When an O atom (neighbours Ga at 1.86 Å (which has 3 O), Zn at 1.98 Å (4 O), Zn at 2.19 Å (4 O), In at 2.19 Å (5 O); 2.81 Å from the defect) at an O vacancy (charge +1; the missing O was bonded to 1 In, 1 Ga and 2 Zn; nearest metals Ga at 1.7 Å, Zn at 1.8 Å, Zn at 2.0 Å, In at 2.6 Å and Zn at 3.3 Å) in In-Ga-Zn oxide (amorphous, 5:1:6 metal atomic ratio) is calculated with r2SCAN meta-GGA (remark: not checked against measurements; a learned potential made the glass; this form is never the stable one in HSE06), the one-third of the trace of the ¹⁷O hyperfine tensor is -24.9 MHz, the oxygen-17 principal hyperfine parameter A of smallest magnitude is -15.7 MHz, the principal value of A(¹⁷O) with the second-largest magnitude is -15.8 MHz and the largest-magnitude ¹⁷O A-tensor principal component is -43.3 MHz. When an O atom (neighbours Ga at 1.81 Å (which has 3 O), Zn at 2.01 Å (4 O), In at 2.11 Å (5 O); 4.11 Å from the defect) at an O vacancy holding one H (charge 0; as H on metal; the missing O was bonded to 1 Ga and 2 Zn; nearest metals Zn at 1.9 Å, Ga at 1.9 Å, Zn at 2.2 Å, Ga at 2.8 Å and Zn at 2.9 Å) in amorphous InGaZnO4 is calculated with LAK on r²SCAN geometries (remark: not checked against measurements; a learned potential made the glass; the structure isn't a minimum in HSE06; this form is never the stable one in HSE06), the one-third of the trace of the ¹⁷O hyperfine tensor is -43.0 MHz, the oxygen-17 principal hyperfine parameter A of smallest magnitude is -29.5 MHz, the principal value of A(¹⁷O) with the second-largest magnitude is -30.0 MHz and the largest-magnitude ¹⁷O A-tensor principal component is -69.5 MHz. When an O atom (neighbours Ga at 1.84 Å (which has 3 O), Zn at 2.15 Å (4 O), In at 2.40 Å (6 O), In at 2.44 Å (6 O); 2.35 Å from the defect) at an O vacancy (charge +1; the missing O was bonded to 1 In and 3 Ga; nearest metals Ga at 1.6 Å, Ga at 1.8 Å, Ga at 2.3 Å, In at 2.4 Å and Ga at 3.2 Å) in In-Ga-Zn oxide (amorphous, 1:3:2 metal atomic ratio) is calculated with LAK on r²SCAN geometries (remark: not checked against measurements; a learned potential made the glass; this form is never the stable one in HSE06), the one-third of the trace of the ¹⁷O hyperfine tensor is -48.6 MHz, the oxygen-17 principal hyperfine parameter A of smallest magnitude is -32.9 MHz, the principal value of A(¹⁷O) with the second-largest magnitude is -33.4 MHz and the largest-magnitude ¹⁷O A-tensor principal component is -79.4 MHz. When an O atom (neighbours Ga at 1.84 Å (which has 4 O), Ga at 1.87 Å (2 O), Ga at 1.89 Å (4 O); 2.82 Å from the defect) at an O vacancy holding one H (charge 0; as H on metal; the missing O was bonded to 3 Ga; nearest metals Ga at 1.6 Å, Ga at 1.8 Å, Ga at 2.3 Å, Ga at 3.4 Å and Ga at 3.5 Å) in amorphous Ga-Zn oxide (Ga:Zn = 5:1) is calculated with LAK on r²SCAN geometries (remark: not checked against measurements; a learned potential made the glass; this form is never the stable one in HSE06), the one-third of the trace of the ¹⁷O hyperfine tensor is -49.3 MHz, the oxygen-17 principal hyperfine parameter A of smallest magnitude is -42.0 MHz, the principal value of A(¹⁷O) with the second-largest magnitude is -42.5 MHz and the largest-magnitude ¹⁷O A-tensor principal component is -63.3 MHz. When an O atom (neighbours Ga at 1.80 Å (which has 3 O), Zn at 1.98 Å (5 O), Zn at 1.98 Å (5 O); 2.04 Å from the defect) at an O vacancy holding one H (charge 0; as H on metal; the missing O was bonded to 2 Ga and 1 Zn; nearest metals Ga at 1.6 Å, Ga at 1.8 Å, Zn at 2.1 Å, Ga at 3.2 Å and Ga at 3.3 Å) in amorphous oxide of Ga and Zn in the atomic ratio 2:1 is calculated with LAK on r²SCAN geometries (remark: not checked against measurements; a learned potential made the glass; this form is never the stable one in HSE06), the one-third of the trace of the ¹⁷O hyperfine tensor is -28.9 MHz, the oxygen-17 principal hyperfine parameter A of smallest magnitude is -15.6 MHz, the principal value of A(¹⁷O) with the second-largest magnitude is -15.9 MHz and the largest-magnitude ¹⁷O A-tensor principal component is -55.1 MHz. We ran LAK on r²SCAN geometries on an O atom (neighbours Ga at 1.86 Å (which has 3 O), Ga at 1.86 Å (4 O), Ga at 2.18 Å (4 O); 2.16 Å from the defect) at an O vacancy (charge +1; the missing O was bonded to 3 Ga; nearest metals Ga at 1.2 Å, Ga at 1.8 Å, Ga at 3.3 Å, Ga at 3.6 Å and Ga at 3.6 Å) in amorphous In-Ga oxide (In:Ga = 1:5) (remark: not checked against measurements; a learned potential made the glass; this form is never the stable one in HSE06) and found that its one-third of the trace of the ¹⁷O hyperfine tensor is -223 MHz, its oxygen-17 principal hyperfine parameter A of smallest magnitude is -207 MHz, its principal value of A(¹⁷O) with the second-largest magnitude is -207 MHz and its largest-magnitude ¹⁷O A-tensor principal component is -255 MHz. We ran r2SCAN meta-GGA on an O atom (neighbours Zn at 1.94 Å (which has 4 O), Zn at 1.99 Å (4 O), Zn at 2.00 Å (4 O), Ga at 2.09 Å (5 O); 2.42 Å from the defect) at interstitial H (charge 0; as H on metal; nearest metals Zn at 1.7 Å, Zn at 1.7 Å, Zn at 2.4 Å, Ga at 3.0 Å and Ga at 3.3 Å) in amorphous oxide of Ga and Zn in the atomic ratio 1:5 (remark: a learned potential made the glass; this form is never the stable one in HSE06) and found that its one-third of the trace of the ¹⁷O hyperfine tensor is -23.4 MHz, its oxygen-17 principal hyperfine parameter A of smallest magnitude is -3.3 MHz, its principal value of A(¹⁷O) with the second-largest magnitude is -3.5 MHz and its largest-magnitude ¹⁷O A-tensor principal component is -63.3 MHz. When an O atom (neighbours In at 2.07 Å (which has 3 O), In at 2.09 Å (4 O), In at 2.20 Å (6 O); 2.14 Å from the defect) at an O vacancy (charge +1; the missing O was bonded to 2 In and 2 Zn; nearest metals In at 1.8 Å, Zn at 2.3 Å, Zn at 2.6 Å, In at 2.6 Å and Zn at 3.3 Å) in amorphous oxide of In and Zn in the atomic ratio 2:1 is calculated with HSE06 on r²SCAN geometries (remark: not checked against measurements; a learned potential made the glass; it may ionize in a larger cell; this form is never the stable one in HSE06), the one-third of the trace of the ¹⁷O hyperfine tensor is -71.0 MHz, the oxygen-17 principal hyperfine parameter A of smallest magnitude is -54.0 MHz, the principal value of A(¹⁷O) with the second-largest magnitude is -55.0 MHz and the largest-magnitude ¹⁷O A-tensor principal component is -104 MHz. When an O atom (neighbours Ga at 1.84 Å (which has 3 O), Ga at 1.93 Å (5 O), In at 2.14 Å (5 O); 5.65 Å from the defect) at an O vacancy holding one H (charge 0; as H on metal; the missing O was bonded to 1 Ga and 3 Zn; nearest metals Ga at 1.8 Å, Zn at 2.0 Å, Zn at 2.0 Å, Zn at 2.6 Å and In at 3.3 Å) in In-Ga-Zn oxide (amorphous, 1:3:6 metal atomic ratio) is calculated with HSE06 on r²SCAN geometries (remark: not checked against measurements; a learned potential made the glass; this form is never the stable one in HSE06), the one-third of the trace of the ¹⁷O hyperfine tensor is -52.3 MHz, the oxygen-17 principal hyperfine parameter A of smallest magnitude is -36.0 MHz, the principal value of A(¹⁷O) with the second-largest magnitude is -36.8 MHz and the largest-magnitude ¹⁷O A-tensor principal component is -84.1 MHz. When an O atom (neighbours Zn at 2.05 Å (which has 5 O), Zn at 2.08 Å (4 O), In at 2.16 Å (5 O), In at 2.16 Å (5 O); 3.47 Å from the defect) at an O vacancy (charge +1; the missing O was bonded to 2 In and 2 Zn; nearest metals In at 1.8 Å, Zn at 1.8 Å, Zn at 2.4 Å, In at 2.4 Å and Zn at 3.7 Å) in In-Ga-Zn oxide (amorphous, 2:1:3 metal atomic ratio) is calculated with HSE06 on r²SCAN geometries (remark: not checked against measurements; a learned potential made the glass; it may ionize in a larger cell; this form is never the stable one in HSE06), the one-third of the trace of the ¹⁷O hyperfine tensor is -44.6 MHz, the oxygen-17 principal hyperfine parameter A of smallest magnitude is -34.4 MHz, the principal value of A(¹⁷O) with the second-largest magnitude is -34.6 MHz and the largest-magnitude ¹⁷O A-tensor principal component is -64.7 MHz. We ran HSE06 on r²SCAN geometries on an O atom (neighbours Ga at 1.88 Å (which has 4 O), In at 2.11 Å (5 O), In at 2.14 Å (5 O); 2.93 Å from the defect) at an O vacancy (charge +1; the missing O was bonded to 4 In; nearest metals In at 2.2 Å, In at 2.3 Å, In at 2.3 Å, Ga at 3.3 Å and Ga at 3.6 Å) in amorphous In-Ga oxide (In:Ga = 1:2) (remark: not checked against measurements; a learned potential made the glass; it may ionize in a larger cell; this form is never the stable one in HSE06) and found that its one-third of the trace of the ¹⁷O hyperfine tensor is -102 MHz, its oxygen-17 principal hyperfine parameter A of smallest magnitude is -88.0 MHz, its principal value of A(¹⁷O) with the second-largest magnitude is -89.0 MHz and its largest-magnitude ¹⁷O A-tensor principal component is -129 MHz. We ran HSE06 on r²SCAN geometries on an O atom (neighbours Ga at 1.90 Å (which has 3 O), Zn at 1.97 Å (4 O), Zn at 2.02 Å (4 O), Zn at 2.05 Å (4 O); 2.77 Å from the defect) at an O vacancy (charge +1; the missing O was bonded to 1 Ga and 3 Zn; nearest metals Ga at 1.7 Å, Zn at 1.8 Å, Zn at 2.6 Å, Zn at 2.6 Å and Zn at 3.5 Å) in amorphous Ga-Zn oxide (Ga:Zn = 1:2) (remark: not checked against measurements; a learned potential made the glass; this form is never the stable one in HSE06) and found that its one-third of the trace of the ¹⁷O hyperfine tensor is -64.5 MHz, its oxygen-17 principal hyperfine parameter A of smallest magnitude is -52.2 MHz, its principal value of A(¹⁷O) with the second-largest magnitude is -52.6 MHz and its largest-magnitude ¹⁷O A-tensor principal component is -88.8 MHz. When an O atom (neighbours Zn at 1.94 Å (which has 3 O), Ga at 1.97 Å (4 O), Zn at 2.00 Å (4 O), Zn at 2.06 Å (4 O); 2.47 Å from the defect) at an O vacancy (charge +1; the missing O was bonded to 2 In and 2 Zn; nearest metals Zn at 1.8 Å, In at 2.2 Å, In at 2.5 Å, Zn at 2.6 Å and Ga at 3.3 Å) in In-Ga-Zn oxide (amorphous, 1:1:2 metal atomic ratio) is calculated with HSE06 on r²SCAN geometries (remark: not checked against measurements; a learned potential made the glass; this form is never the stable one in HSE06), the one-third of the trace of the ¹⁷O hyperfine tensor is -51.4 MHz, the oxygen-17 principal hyperfine parameter A of smallest magnitude is -45.3 MHz, the principal value of A(¹⁷O) with the second-largest magnitude is -45.6 MHz and the largest-magnitude ¹⁷O A-tensor principal component is -63.3 MHz. When an O atom (neighbours Zn at 1.95 Å (which has 3 O), Zn at 1.98 Å (4 O), Zn at 1.99 Å (4 O), In at 2.24 Å (6 O); 3.02 Å from the defect) at an O vacancy (charge +1; the missing O was bonded to 1 In and 2 Zn; nearest metals Zn at 1.6 Å, Zn at 1.7 Å, Zn at 2.7 Å, In at 3.0 Å and In at 3.1 Å) in In-Ga-Zn oxide (amorphous, 1:1:4 metal atomic ratio) is calculated with HSE06 on r²SCAN geometries (remark: not checked against measurements; a learned potential made the glass; it may ionize in a larger cell; this form is never the stable one in HSE06), the one-third of the trace of the ¹⁷O hyperfine tensor is -77.1 MHz, the oxygen-17 principal hyperfine parameter A of smallest magnitude is -65.7 MHz, the principal value of A(¹⁷O) with the second-largest magnitude is -65.8 MHz and the largest-magnitude ¹⁷O A-tensor principal component is -99.7 MHz. We ran r2SCAN meta-GGA on an O atom (neighbours Zn at 1.95 Å (which has 4 O), Zn at 1.97 Å (4 O), Zn at 1.98 Å (4 O), Zn at 2.00 Å (5 O); 2.35 Å from the defect) at interstitial H (charge 0; as H on metal; nearest metals Zn at 1.7 Å, Zn at 1.8 Å, Zn at 2.8 Å, Zn at 2.9 Å and In at 2.9 Å) in amorphous In-Zn oxide (In:Zn = 1:3) (remark: a learned potential made the glass; the structure isn't a minimum in HSE06; this form is never the stable one in HSE06) and found that its one-third of the trace of the ¹⁷O hyperfine tensor is -36.8 MHz, its oxygen-17 principal hyperfine parameter A of smallest magnitude is -10.0 MHz, its principal value of A(¹⁷O) with the second-largest magnitude is -10.0 MHz and its largest-magnitude ¹⁷O A-tensor principal component is -90.3 MHz. When an O atom (neighbours Ga at 1.92 Å (which has 5 O), Ga at 1.95 Å (3 O), In at 2.19 Å (5 O); 2.67 Å from the defect) at an O vacancy (charge +1; the missing O was bonded to 3 Ga; nearest metals Ga at 1.8 Å, Ga at 2.4 Å, Ga at 2.8 Å, Ga at 2.9 Å and Ga at 3.1 Å) in In-Ga-Zn oxide (amorphous, 1:4:1 metal atomic ratio) is calculated with HSE06 on r²SCAN geometries (remark: not checked against measurements; a learned potential made the glass; this form is never the stable one in HSE06), the one-third of the trace of the ¹⁷O hyperfine tensor is -58.6 MHz, the oxygen-17 principal hyperfine parameter A of smallest magnitude is -47.8 MHz, the principal value of A(¹⁷O) with the second-largest magnitude is -48.2 MHz and the largest-magnitude ¹⁷O A-tensor principal component is -79.8 MHz. We ran LAK on r²SCAN geometries on an O atom (neighbours Ga at 1.88 Å (which has 3 O), Ga at 1.92 Å (5 O), Ga at 1.93 Å (5 O); 2.9 Å from the defect) at an O vacancy (charge +1; the missing O was bonded to 3 Ga; nearest metals Ga at 1.8 Å, Ga at 1.9 Å, Ga at 2.2 Å, Ga at 3.4 Å and Ga at 3.5 Å) in amorphous Ga2O3 (remark: not checked against measurements; a learned potential made the glass; this form is never the stable one in HSE06) and found that its one-third of the trace of the ¹⁷O hyperfine tensor is -62.0 MHz, its oxygen-17 principal hyperfine parameter A of smallest magnitude is -48.3 MHz, its principal value of A(¹⁷O) with the second-largest magnitude is -48.6 MHz and its largest-magnitude ¹⁷O A-tensor principal component is -89.2 MHz. When an O atom (neighbours Zn at 1.99 Å (which has 5 O), In at 2.07 Å (5 O), In at 2.10 Å (6 O); 3.23 Å from the defect) at an O vacancy (charge +1; the missing O was bonded to 1 In and 2 Ga; nearest metals Ga at 1.7 Å, In at 2.0 Å, Ga at 2.4 Å, Zn at 2.7 Å and Ga at 3.6 Å) in In-Ga-Zn oxide (amorphous, 1:2:1 metal atomic ratio) is calculated with r2SCAN meta-GGA (remark: not checked against measurements; a learned potential made the glass; this form is never the stable one in HSE06), the one-third of the trace of the ¹⁷O hyperfine tensor is -26.1 MHz, the oxygen-17 principal hyperfine parameter A of smallest magnitude is -17.3 MHz, the principal value of A(¹⁷O) with the second-largest magnitude is -17.6 MHz and the largest-magnitude ¹⁷O A-tensor principal component is -43.5 MHz. When an O atom (neighbours Zn at 1.95 Å (which has 4 O), Zn at 2.01 Å (4 O), In at 2.23 Å (4 O), In at 2.30 Å (7 O); 2.72 Å from the defect) at an O vacancy (charge +1; the missing O was bonded to 1 In and 3 Zn; nearest metals In at 1.7 Å, Zn at 2.2 Å, Zn at 2.4 Å, Zn at 2.9 Å and Zn at 3.3 Å) in amorphous oxide of In and Zn in the atomic ratio 1:1 is calculated with r2SCAN meta-GGA (remark: not checked against measurements; a learned potential made the glass; it may ionize in a larger cell; this form is never the stable one in HSE06), the one-third of the trace of the ¹⁷O hyperfine tensor is -43.5 MHz, the oxygen-17 principal hyperfine parameter A of smallest magnitude is -32.7 MHz, the principal value of A(¹⁷O) with the second-largest magnitude is -32.9 MHz and the largest-magnitude ¹⁷O A-tensor principal component is -64.9 MHz. We ran HSE06 on r²SCAN geometries on an O atom (neighbours Zn at 2.02 Å (which has 4 O), In at 2.09 Å (6 O), In at 2.11 Å (4 O), Zn at 2.15 Å (5 O); 2.71 Å from the defect) at an O vacancy (charge +1; the missing O was bonded to 4 In; nearest metals In at 1.9 Å, In at 2.1 Å, In at 2.5 Å, Zn at 2.9 Å and In at 2.9 Å) in amorphous oxide of In and Zn in the atomic ratio 1:2 (remark: not checked against measurements; a learned potential made the glass; it may ionize in a larger cell; this form is never the stable one in HSE06) and found that its one-third of the trace of the ¹⁷O hyperfine tensor is -62.8 MHz, its oxygen-17 principal hyperfine parameter A of smallest magnitude is -52.5 MHz, its principal value of A(¹⁷O) with the second-largest magnitude is -52.6 MHz and its largest-magnitude ¹⁷O A-tensor principal component is -83.4 MHz. We ran LAK on r²SCAN geometries on an O atom (neighbours Ga at 1.85 Å (which has 4 O), Zn at 1.94 Å (4 O), Zn at 2.04 Å (4 O), In at 2.39 Å (4 O); 2.77 Å from the defect) at an O vacancy (charge +1; the missing O was bonded to 2 In, 1 Ga and 1 Zn; nearest metals Zn at 1.6 Å, In at 1.9 Å, In at 2.4 Å, Ga at 2.6 Å and Ga at 3.7 Å) in In-Ga-Zn oxide (amorphous, 2:3:1 metal atomic ratio) (remark: not checked against measurements; a learned potential made the glass; it may ionize in a larger cell; this form is never the stable one in HSE06) and found that its one-third of the trace of the ¹⁷O hyperfine tensor is -106 MHz, its oxygen-17 principal hyperfine parameter A of smallest magnitude is -96.0 MHz, its principal value of A(¹⁷O) with the second-largest magnitude is -96.0 MHz and its largest-magnitude ¹⁷O A-tensor principal component is -125 MHz. We ran LAK on r²SCAN geometries on an O atom (neighbours In at 2.13 Å (which has 5 O), In at 2.22 Å (5 O), In at 2.29 Å (5 O), In at 2.32 Å (5 O); 2.49 Å from the defect) at an O vacancy (charge +1; the missing O was bonded to 2 In and 1 Ga; nearest metals In at 1.9 Å, In at 2.0 Å, Ga at 2.8 Å, In at 3.2 Å and In at 4.0 Å) in In-Ga-Zn oxide (amorphous, 4:1:1 metal atomic ratio) (remark: not checked against measurements; a learned potential made the glass; it may ionize in a larger cell; this form is never the stable one in HSE06) and found that its one-third of the trace of the ¹⁷O hyperfine tensor is -65.7 MHz, its oxygen-17 principal hyperfine parameter A of smallest magnitude is -58.8 MHz, its principal value of A(¹⁷O) with the second-largest magnitude is -59.0 MHz and its largest-magnitude ¹⁷O A-tensor principal component is -79.1 MHz. We ran r2SCAN meta-GGA on an O atom (neighbours Ga at 1.86 Å (which has 4 O), Zn at 1.94 Å (3 O), Zn at 2.05 Å (4 O), Zn at 2.06 Å (4 O); 2.91 Å from the defect) at an O vacancy (charge +1; the missing O was bonded to 2 In and 2 Zn; nearest metals Zn at 1.8 Å, Zn at 1.9 Å, In at 2.2 Å, In at 2.6 Å and Ga at 3.3 Å) in In-Ga-Zn oxide (amorphous, 2:1:2 metal atomic ratio) (remark: not checked against measurements; a learned potential made the glass; it may ionize in a larger cell; this form is never the stable one in HSE06) and found that its one-third of the trace of the ¹⁷O hyperfine tensor is -60.8 MHz, its oxygen-17 principal hyperfine parameter A of smallest magnitude is -52.0 MHz, its principal value of A(¹⁷O) with the second-largest magnitude is -52.0 MHz and its largest-magnitude ¹⁷O A-tensor principal component is -78.5 MHz. When an O atom (neighbours Zn at 2.02 Å (which has 5 O), Zn at 2.06 Å (5 O), In at 2.11 Å (4 O), In at 2.16 Å (6 O); 2.62 Å from the defect) at interstitial H (charge 0; as H on metal; nearest metals Zn at 1.9 Å, In at 2.0 Å, Ga at 2.6 Å, In at 2.9 Å and Zn at 3.0 Å) in In-Ga-Zn oxide (amorphous, 3:1:2 metal atomic ratio) is calculated with r2SCAN meta-GGA (remark: a learned potential made the glass; the structure isn't a minimum in HSE06; this form is never the stable one in HSE06), the one-third of the trace of the ¹⁷O hyperfine tensor is -17.3 MHz, the oxygen-17 principal hyperfine parameter A of smallest magnitude is 3.6 MHz, the principal value of A(¹⁷O) with the second-largest magnitude is 4.2 MHz and the largest-magnitude ¹⁷O A-tensor principal component is -59.8 MHz. When an O atom (neighbours Zn at 1.97 Å (which has 4 O), In at 2.15 Å (4 O), In at 2.16 Å (5 O), In at 2.44 Å (6 O); 2.57 Å from the defect) at interstitial H (charge 0; as H on metal; nearest metals Zn at 1.8 Å, Zn at 1.9 Å, In at 2.0 Å, Zn at 2.4 Å and Ga at 3.2 Å) in In-Ga-Zn oxide (amorphous, 2:1:1 metal atomic ratio) is calculated with LAK on r²SCAN geometries (remark: a learned potential made the glass; this form is never the stable one in HSE06), the one-third of the trace of the ¹⁷O hyperfine tensor is -25.8 MHz, the oxygen-17 principal hyperfine parameter A of smallest magnitude is -11.4 MHz, the principal value of A(¹⁷O) with the second-largest magnitude is -11.5 MHz and the largest-magnitude ¹⁷O A-tensor principal component is -54.6 MHz. When an O atom (neighbours Ga at 1.90 Å (which has 3 O), Zn at 1.93 Å (3 O), Zn at 2.03 Å (4 O), Zn at 2.22 Å (6 O); 2.54 Å from the defect) at an O vacancy (charge +1; the missing O was bonded to 2 Ga and 2 Zn; nearest metals Ga at 1.8 Å, Ga at 1.8 Å, Zn at 2.3 Å, Zn at 2.4 Å and Zn at 3.5 Å) in amorphous Ga-Zn oxide (Ga:Zn = 1:1) is calculated with r2SCAN meta-GGA (remark: not checked against measurements; a learned potential made the glass; this form is never the stable one in HSE06), the one-third of the trace of the ¹⁷O hyperfine tensor is -78.0 MHz, the oxygen-17 principal hyperfine parameter A of smallest magnitude is -61.0 MHz, the principal value of A(¹⁷O) with the second-largest magnitude is -62.0 MHz and the largest-magnitude ¹⁷O A-tensor principal component is -110 MHz.